RuCl₂(CO)₃ adsorbed on Ru/Si-terminated CsCl-type RuSi(110) precovered with 5.1 Cl per nm² (A = 0.97 nm²) was studied in rev-vdW-DF2 (remark: the surface itself rearranges; an adsorbed state may be short-lived), where its maximum Ru–Cl bond distance in the adsorbate equals 2.52 angstrom.